DFT results

We ran RPBE//r2SCAN+rVV10 on a neutral O atom on P's site in bare InP(110) (1.47 nm² surface cell) (remark: r2SCAN+rVV10 missed its lab check) and found that its segregation energy from the sixth atomic layer to the top atomic layer (negative if favourable) is -0.63 eV, its segregation energy from the sixth atomic layer to the second atomic layer (negative if favourable) is -0.20 eV, its segregation energy from the sixth atomic layer to the third atomic layer (negative if favourable) is 0.05 eV and its segregation energy from the sixth atomic layer to the fourth atomic layer (negative if favourable) is -0.04 eV.
We ran PBEsol on an individual W ad-atom on W(110) whose topmost layer has one in four atoms replaced by Cr (remark: the same calculation in r2SCAN+rVV10 missed its lab check on metal adatoms; the added element's arrangement is assumed) and found that its adsorption energy from the free atom (negative if bound) is -8.108 eV.
We ran rev-vdW-DF2 on detachment of the C(CH₂)CHCHCHCH ring from Ir(cyclo[C(CH₂)CHCHCHCH])* on Ir(100), with both the ring and Ir remaining adsorbed (remark: this method missed its lab check; an adsorbate's ring lies on the surface, and has nearly left its metal) and found that its activation barrier from the adsorbed reactant is 1.48 eV.
We ran HSE06 on r2SCAN geometries on a Ga atom (bonded to 4 O and 1 H; to 4 O without the defect; 1.87 Å from the defect) at interstitial H (charge -1; as H on metal; nearest metals Zn at 1.6 Å, Ga at 1.9 Å, Ga at 2.9 Å, Ga at 2.9 Å and Ga at 3.0 Å) in a-Ga-Zn-O (cation ratio Ga:Zn = 2:1) (remark: such values missed their lab check; a learned potential made the glass; usually not the lowest form at this charge) and found that its quadrupole coupling C_Q of ⁷¹Ga is 13.3 MHz.
We ran RPBE + harmonic transition-state theory on rescaled r2SCAN geometries and vibrations on one additional He atom incorporated in an amorphous WN matrix (averaged over cells, tunneling neglected) (remark: not checked against measurements; for H in metallic glasses such barriers are mostly above the measured ones; a learned potential made the glass; may be off by several orders of magnitude) and found that its log10 of the diffusivity in m²/s (25 °C) is -55.5, its log10 of the diffusivity in m²/s (100 °C) is -45.7 and its log10 of the diffusivity in m²/s (400 °C) is -28.2.
We ran r2SCAN on a Zn atom (bonded to 5 O; 3.14 Å from the defect) at an O vacancy holding one H (charge +1; as H on metal; the missing O was bonded to 4 Zn; nearest metals Zn at 1.9 Å, Zn at 2.0 Å, Zn at 2.0 Å, Zn at 2.4 Å and Zn at 3.1 Å) in a-Ga-Zn-O (cation ratio Ga:Zn = 1:5) (remark: not checked against measurements; a learned potential made the glass; without the cell's charged background, about 0.2 eV higher per unit of positive charge; with the core hole its sign may differ) and found that its initial-state Zn 1s binding-energy shift (relative to its element's mean in the defect-free film) is -0.18 eV and its initial-state Zn 1s binding-energy shift (relative to the same atom without the defect) is 0.02 eV.
We ran HSE06 on Nb on Hf's site next to Sn on Hf's site in monoclinic HfO2 (space group P21/c) (charge -2, spin 1/2, about C1 symmetry, nucleus: O with 1 Hf at 2.01 Å, 1 Nb at 2.02 Å and 1 Sn at 2.25 Å, 2.02 Å from the atom with the most spin) and found that its isotropic ¹⁷O hyperfine coupling a is 4.29 MHz, its axial ¹⁷O hyperfine coupling b (A∥ = a + 2b) is -5.06 MHz, its quadrupole coupling eQVzz/h of ¹⁷O is 2.02 MHz, its field-gradient asymmetry η is 0.34, its net spin on the atom (in its Voronoi cell) is 0.041 electrons and its net p spin on the atom (in its PAW sphere) is 0.009 electrons.
We ran PBEsol on HSE06 geometries on a Ca_{Al} center in sapphire (Al₂O₃) (charge +2, spin 3/2, about C3 symmetry, nucleus: Al with 6 O at 1.80 to 2.04 Å, 2.0 Å from the atom with the most spin, mean of 3 alike) (remark: the ground state is unsure) and found that its quadrupole coupling eQVzz/h of ²⁷Al is 5.12 MHz and its net spin on the atom (in its Voronoi cell) is -0.004 electrons.
When an antiparallel bilayer of GaSe-type AlSe on GaSe in AbbA AccA stacking (sites lettered from the bottom, anions in capitals, strained to a common lattice) is calculated with optB86b-vdW (remark: not checked against measurements), the electrostatic potential step (vacuum above minus below) is 14.8 mV.
We ran B3LYP-D4/C-PCM on the third transition state (TS3) in the mechanism by which H₃PO₄ breaks the Si–O bond of Si(OH)F₂-OSiH₃ (a cluster representing SiO₂) in water (1 further explicit water, etchant at 1 mol/L, associative path; at this point: Si-O breaks) and found that its Si-O distance (bond to the leaving group) is 2.223 Å and its magnitude of the imaginary frequency is 116 cm-1.
We ran r2SCAN on K on Zn's site in zinc-blende ZnS (space group F-43m) and found that its unpaired electrons (charge +1) is 0.0, its unpaired electrons (charge 0) is 1 and its unpaired electrons (charge -1) is 0.0.
When an O atom (of a hydroxyl; neighbours In at 2.16 Å (which has 6 O), In at 2.25 Å (6 O), Zn at 2.26 Å (5 O), Zn at 2.45 Å (5 O); H at 0.969 Å; 0.97 Å from the defect) at interstitial H (charge +1; as a hydroxyl; nearest metals In at 2.5 Å, Zn at 2.5 Å, Zn at 2.7 Å, Zn at 2.7 Å and In at 2.7 Å) in amorphous InGaZnO₄ cooled from the melt at 270 K/ps is calculated with LAK with a full core hole on r2SCAN geometries (remark: such values missed their lab check; a learned potential made the glass), the shift of the onset of the O K-edge absorption (relative to the same atom without the defect) is 2.17 eV and the shift of the centroid of the O K-edge absorption (relative to the same atom without the defect) is 0.91 eV.